AuAsO2 [P2_1/m, no. 11] ((001) in-plane biaxial strain of -0.8%) was studied in SevenNet-l3i5 (machine-learned potential) (remark: doubtful: it relaxed to a cell whose proportions differ from the given one's by over 8%), where its cell volume per atom equals 16.4 Å^3/atom.

Rb2PdCuCl6 [Fm-3m, no. 225] was studied in HISS, where its cell volume per atom equals 23.5 Å^3/atom.

Within PET-OMat-S (machine-learned potential), ordered Cd0.25Hg0.25Zn0.5Se [Amm2, no. 38] is found to have a cell volume per atom of 26.8 Å^3/atom.

ordered Cs0.5Na0.5MgAs [P4mm, no. 99] was studied in r2SCAN, where its cell volume per atom equals 29.2 Å^3/atom.